First-principles data

D022 vanadium trialuminide, (110) biaxial strain, ε = +1%
functional: MACE-MPA-0 (machine-learned potential)
lowest zone-centre optic mode frequency (negative when imaginary): 186.6 1/cm